## Ga1 In1 Sc1 Y1 (P4mm)
r2SCAN results
optical reflectivity R at 450 nm: 59 %
optical reflectivity R at 550 nm: 58 %
optical reflectivity R at 633 nm: 58 %
optical reflectivity R at 650 nm: 58 %

## Ga3 Pd5 Sr2 (Ibam)
r2SCAN results
imaginary part of the interband dielectric function at 0.5 eV: 69
imaginary part of the interband dielectric function at 0.75 eV: 71
imaginary part of the interband dielectric function at 1 eV: 47
imaginary part of the interband dielectric function at 1.25 eV: 29
imaginary part of the interband dielectric function at 1.5 eV: 21
imaginary part of the interband dielectric function at 2 eV: 12

## As1 Na1 O6 U1 (P-1)
r2SCAN results
VB1–VB2 splitting: 0.31 eV

## O1 Sc3 (P63/mcm)
r2SCAN results
minimum Sc–O interatomic distance: 2.22 Å